AcAlCo in No. 12; r2SCAN; bulk elastic modulus 52 GPa
molybdenum mononitride in No. 194; r2SCAN; bulk elastic modulus 372 GPa; vs lab value: MoN (δ, hexagonal): bulk modulus 345 GPa
AuHg<sub>3</sub>Pd<sub>4</sub> in No. 123; r2SCAN; bulk elastic modulus 139 GPa
lanthanum(III) molybdate in No. 15; r2SCAN; bulk elastic modulus 59 GPa
As<sub>2</sub>O<sub>7</sub>Sn in No. 14; r2SCAN; bulk elastic modulus 37 GPa
face-centered cubic iridium; r2SCAN; bulk elastic modulus 379 GPa; vs lab value: bulk modulus 362 GPa
CsThIr4Si4 in P4/mmm; r2SCAN; bulk elastic modulus 79 GPa
Ba<sub>3</sub>Ga<sub>3</sub>NbO<sub>14</sub>Ti<sub>2</sub> in No. 150; PBEsol; bulk elastic modulus 87 GPa